When Cm₂BrCl₅ (Pm, no. 6) is calculated with r2SCAN+rVV10, the sizes of spin moments (with spin-orbit coupling, Cm) is 6.59 μB.

We ran r2SCAN on Pu3Cl3F5 (P-62m) and found that its sizes of spin moments (with spin-orbit coupling, Pu) is 4.54 μB and its net spin moment (with spin-orbit coupling) is 15.53 μB per formula unit.